Within r2SCAN, Cs3PtO4 (I4/mmm) is found to have a computed band gap of 0.00 eV.

Within OFR2, the (110) surface of MgZrZn2 (P4/mmm) (10.9 Å film) is found to have a computed band gap of 0.00 eV.